| Compound | Space group | Case | Functional | Result |
|---|---|---|---|---|
| BaMn(BO₃)₂ | R3̄ | - | r2SCAN+U | stiffness coefficient c15 -19.5 GPa |
| C₅H₁₀N₂O₆ | P2₁ | - | r2SCAN+rVV10 | mean net atomic charge of C from Bader analysis 1.19 e; mean net atomic charge of H from Bader analysis 0.42 e; mean net atomic charge of O from Bader analysis -1.25 e; mean net atomic charge of N from Bader analysis -1.31 e |
| C8H8Ag2N6O7S | Cc | - | r2SCAN+rVV10 | hole mass 20° off [101] 26 m0 |
| MoCrAs₃ | C2/m | - | r2SCAN meta-GGA | formation energy -0.23 eV per atom |
| scheelite-type RbOsO₄ | - | - | r2SCAN meta-GGA | net magnetization 0.00 μB/atom |
| ScTaP₂ | R3m | - | r2SCAN meta-GGA | formation energy -1.28 eV per atom |
| BaSnBi | Immm | 119Sn Mössbauer spectroscopy | r2SCAN+rVV10 | δIS (Sn, rel. to CaSnO₃ or SnO₂) 2.45 mm/s; ΔEQ(Sn) 0.90 mm/s; Vzz(Sn) -9.79 ×10²¹ V/m²; tin electric field gradient (EFG) asymmetry parameter 0.81 |
| BaNiGa₃ | I4mm | - | r2SCAN meta-GGA | ε″ (interband, 3 eV) 11; ε″ (interband, 5 eV) 7.9 |